Simulation summary

Compound; Case; Theory; Remark; Result
amorphous In-Ga-Zn-O (In:Ga:Zn = 1:1:4); "O atom (bonded to 1 In and 3 Zn; 3.70 Å from the defect) at interstitial H (charge +1; as a hydroxyl; nearest metals Zn at 2.5 Å, Zn at 2.5 Å, Zn at 2.6 Å, Zn at 2.7 Å and Ga at 3.2 Å)"; HSE06 on r2SCAN geometries; "such values missed their lab check; a learned potential made the glass"; C_Q (e²qQ/h) of ¹⁷O 1.67 MHz
low-density a-InGaZnO4 (ρ = 5.53 g/cm³); "O atom (bonded to 2 In and 1 Ga; 2.53 Å from the defect) at an O vacancy holding one H (charge -1; as H on metal; the missing O was bonded to 1 In and 2 Ga; nearest metals Ga at 1.6 Å, In at 2.1 Å, Ga at 2.5 Å, Zn at 3.4 Å and In at 3.5 Å)"; HSE06 on r2SCAN geometries; "such values missed their lab check; a learned potential made the glass; metals trap two of the electrons, and in HSE06 such forms are almost never as stable as charge +1; includes a lasting rearrangement of the glass"; C_Q (e²qQ/h) of ¹⁷O 4.06 MHz
amorphous ternary oxide containing indium and gallium in a mole ratio of 2 to 1; "O atom (bonded to 1 In and 2 Ga; 3.30 Å from the defect) at an O vacancy holding one H (charge -1; as H on metal; the missing O was bonded to 2 In and 1 Ga; nearest metals In at 1.4 Å, In at 1.9 Å, Ga at 2.2 Å, In at 3.4 Å and In at 3.4 Å)"; HSE06 on r2SCAN geometries; "such values missed their lab check; a learned potential made the glass; metals trap two of the electrons, and in HSE06 such forms are almost never as stable as charge +1"; C_Q (e²qQ/h) of ¹⁷O 5.28 MHz
amorphous In-Ga-Zn-O (In:Ga:Zn = 3:1:1); "O atom (neighbours Zn at 1.96 Å (which has 4 O), Zn at 2.03 Å (4 O), In at 2.22 Å (4 O), In at 2.23 Å (5 O); 2.38 Å from the defect) at interstitial H (charge -1; as H on metal; nearest metals In at 1.9 Å, In at 2.0 Å, In at 2.7 Å, Zn at 2.9 Å and In at 3.2 Å)"; r2SCAN meta-GGA; "such values missed their lab check; a learned potential made the glass; usually not the lowest form at this charge; includes a lasting rearrangement of the glass"; "C_Q (e²qQ/h) of ¹⁷O -2.80 MHz; asymmetry parameter η of the electric field gradient tensor 0.57"
amorphous In-Ga-Zn-O (In:Ga:Zn = 2:1:1); "O atom (bonded to 2 In and 1 Ga; 3.86 Å from the defect) at interstitial H (charge +1; as a hydroxyl; nearest metals Ga at 2.3 Å, Zn at 2.5 Å, In at 2.7 Å, Ga at 2.7 Å and Zn at 2.8 Å)"; LAK on r2SCAN geometries; "such values missed their lab check; a learned potential made the glass"; C_Q (e²qQ/h) of ¹⁷O 5.86 MHz
amorphous In-Ga-Zn-O (In:Ga:Zn = 3:1:2); O atom (bonded to 4 In at 2.08 to 2.27 Å), defect-free, quenched sample 7; HSE06 on r2SCAN geometries; "such values missed their lab check; a learned potential made the glass"; C_Q (e²qQ/h) of ¹⁷O 4.71 MHz
amorphous In-Ga-Zn-O (In:Ga:Zn = 1:1:2); O atom (bonded to 2 In and 2 Zn at 1.99 to 2.09 Å), defect-free, quenched sample 2; LAK on r2SCAN geometries; "such values missed their lab check; a learned potential made the glass; the sign means little, as η is near 1"; C_Q (e²qQ/h) of ¹⁷O -1.94 MHz
amorphous ternary oxide containing indium and gallium in a mole ratio of 1 to 5; "O atom (bonded to 3 Ga; 3.43 Å from the defect) at an O vacancy holding two H (charge 0; as two H on metals; the missing O was bonded to 1 In and 3 Ga; nearest metals Ga at 2.1 Å, Ga at 2.1 Å, In at 2.3 Å, Ga at 2.8 Å and In at 3.5 Å)"; r2SCAN meta-GGA; "such values missed their lab check; a learned potential made the glass"; "C_Q (e²qQ/h) of ¹⁷O 4.40 MHz; asymmetry parameter η of the electric field gradient tensor 0.32"
amorphous ternary oxide containing indium and gallium in a mole ratio of 1 to 2; O atom (bonded to 2 In and 2 Ga at 1.88 to 2.39 Å), defect-free, quenched sample 1; LAK on r2SCAN geometries; "such values missed their lab check; a learned potential made the glass"; C_Q (e²qQ/h) of ¹⁷O -2.63 MHz
amorphous In-Ga-Zn-O (In:Ga:Zn = 3:2:1); O atom (bonded to 1 In, 1 Ga and 1 Zn at 1.84 to 2.11 Å), defect-free, quenched sample 1; HSE06 on r2SCAN geometries; "such values missed their lab check; a learned potential made the glass"; C_Q (e²qQ/h) of ¹⁷O 4.47 MHz
amorphous In-Ga-Zn-O (In:Ga:Zn = 1:4:1); "O atom (bonded to 4 Ga; 3.23 Å from the defect) at an O vacancy (charge 0; the missing O was bonded to 3 Ga; nearest metals Ga at 1.5 Å, Ga at 1.7 Å, Ga at 2.3 Å, Ga at 3.1 Å and Zn at 3.1 Å)"; HSE06 on r2SCAN geometries; "such values missed their lab check; a learned potential made the glass"; C_Q (e²qQ/h) of ¹⁷O -3.19 MHz
amorphous ternary oxide containing indium and zinc in a mole ratio of 1 to 5; "O atom (bonded to 1 In and 3 Zn; 3.28 Å from the defect) at an O vacancy (charge 0; the missing O was bonded to 3 In; nearest metals In at 1.8 Å, In at 1.9 Å, In at 2.3 Å, Zn at 3.1 Å and Zn at 3.2 Å)"; r2SCAN meta-GGA; "such values missed their lab check; a learned potential made the glass"; "C_Q (e²qQ/h) of ¹⁷O 0.67 MHz; asymmetry parameter η of the electric field gradient tensor 0.79"
amorphous In-Ga-Zn-O (In:Ga:Zn = 4:1:1); "O atom (bonded to 3 In and 1 Zn; 3.36 Å from the defect) at interstitial H (charge +1; as a hydroxyl; nearest metals In at 2.7 Å, In at 2.7 Å, In at 2.8 Å, In at 3.0 Å and In at 3.1 Å)"; LAK on r2SCAN geometries; "such values missed their lab check; a learned potential made the glass; the structure isn't a minimum in HSE06; includes a lasting rearrangement of the glass"; C_Q (e²qQ/h) of ¹⁷O -1.14 MHz
amorphous In-Ga-Zn-O (In:Ga:Zn = 1:3:2); "O atom (bonded to 1 In, 1 Ga and 1 Zn; 3.29 Å from the defect) at interstitial H (charge +1; as a hydroxyl; nearest metals Zn at 2.4 Å, Ga at 2.4 Å, In at 2.7 Å, Zn at 3.1 Å and In at 3.1 Å)"; LAK on r2SCAN geometries; "such values missed their lab check; a learned potential made the glass"; C_Q (e²qQ/h) of ¹⁷O 4.93 MHz
amorphous ternary oxide containing indium and zinc in a mole ratio of 5 to 1; "O atom (bonded to 3 In and 1 Zn; 2.50 Å from the defect) at an O vacancy (charge +2; the missing O was bonded to 4 In; nearest metals In at 2.1 Å, In at 2.2 Å, In at 2.3 Å, In at 2.3 Å and In at 3.4 Å)"; LAK on r2SCAN geometries; "such values missed their lab check; a learned potential made the glass; includes a lasting rearrangement of the glass"; C_Q (e²qQ/h) of ¹⁷O 2.37 MHz
amorphous In-Ga-Zn-O (In:Ga:Zn = 4:2:3); "O atom (bonded to 3 In and 1 Zn; to 2 In and 1 Zn without the defect; 3.45 Å from the defect) at an O vacancy (charge +2; the missing O was bonded to 2 In and 1 Zn; nearest metals Zn at 2.0 Å, In at 2.4 Å, In at 2.6 Å, In at 3.1 Å and Zn at 3.1 Å)"; LAK on r2SCAN geometries; "such values missed their lab check; a learned potential made the glass"; C_Q (e²qQ/h) of ¹⁷O -2.51 MHz
amorphous In-Ga oxide (In:Ga = 1:1); "O atom (bonded to 4 In; 3.40 Å from the defect) at interstitial H (charge +1; as a hydroxyl; nearest metals Ga at 2.4 Å, In at 2.7 Å, Ga at 3.0 Å, Ga at 3.0 Å and In at 3.1 Å)"; LAK on r2SCAN geometries; "such values missed their lab check; a learned potential made the glass"; C_Q (e²qQ/h) of ¹⁷O 2.26 MHz
amorphous In-Ga-Zn-O (In:Ga:Zn = 1:2:1); O atom (bonded to 1 In and 2 Ga at 1.80 to 2.12 Å), defect-free, quenched sample 2; LAK on r2SCAN geometries; "such values missed their lab check; a learned potential made the glass"; C_Q (e²qQ/h) of ¹⁷O 3.97 MHz
amorphous In-Ga-Zn-O (In:Ga:Zn = 5:1:3); "O atom (bonded to 3 In and 1 Zn; 2.66 Å from the defect) at interstitial H (charge -1; as H on metal; nearest metals Zn at 1.7 Å, In at 1.7 Å, Zn at 2.5 Å, In at 3.1 Å and In at 3.3 Å)"; HSE06 on r2SCAN geometries; "such values missed their lab check; a learned potential made the glass; usually not the lowest form at this charge"; C_Q (e²qQ/h) of ¹⁷O -1.31 MHz
amorphous In-Ga-Zn-O (In:Ga:Zn = 2:1:3); O atom (bonded to 1 In, 1 Ga and 2 Zn at 1.84 to 2.19 Å) (the higher in coupling of 2 such), defect-free, quenched sample 2; HSE06 on r2SCAN geometries; "such values missed their lab check; a learned potential made the glass"; C_Q (e²qQ/h) of ¹⁷O 2.24 MHz
Ga2O3 in the amorphous state; "O atom (bonded to 3 Ga; 1.67 Å from the defect) at an O vacancy (charge +2; the missing O was bonded to 3 Ga; nearest metals Ga at 1.7 Å, Ga at 2.0 Å, Ga at 2.0 Å, Ga at 3.0 Å and Ga at 3.5 Å)"; r2SCAN meta-GGA; "such values missed their lab check; a learned potential made the glass; includes a lasting rearrangement of the glass"; "C_Q (e²qQ/h) of ¹⁷O 5.41 MHz; asymmetry parameter η of the electric field gradient tensor 0.21"
amorphous In-Zn oxide (In:Zn = 1:1); O atom (bonded to 1 In and 3 Zn at 1.95 to 2.20 Å), defect-free, quenched sample 2; r2SCAN meta-GGA; "such values missed their lab check; a learned potential made the glass; the sign means little, as η is near 1"; "C_Q (e²qQ/h) of ¹⁷O 1.41 MHz; asymmetry parameter η of the electric field gradient tensor 0.99"
In2O3 in the amorphous state; "O atom (bonded to 4 In; 3.58 Å from the defect) at interstitial H (charge -1; as a hydroxyl; nearest metals In at 2.6 Å, In at 2.7 Å, In at 2.8 Å, In at 2.9 Å and In at 3.0 Å)"; LAK on r2SCAN geometries; "such values missed their lab check; a learned potential made the glass; metals trap two of the electrons, and in HSE06 such forms are almost never as stable as charge +1; includes a lasting rearrangement of the glass"; C_Q (e²qQ/h) of ¹⁷O 1.66 MHz
amorphous In-Ga-Zn-O (In:Ga:Zn = 1:3:6); "O atom (bonded to 1 In and 2 Ga; 3.78 Å from the defect) at interstitial H (charge +1; as a hydroxyl; nearest metals Zn at 2.4 Å, Zn at 2.5 Å, Zn at 2.5 Å, Zn at 2.6 Å and Ga at 2.8 Å)"; r2SCAN meta-GGA; "such values missed their lab check; a learned potential made the glass"; "C_Q (e²qQ/h) of ¹⁷O 5.37 MHz; asymmetry parameter η of the electric field gradient tensor 0.18"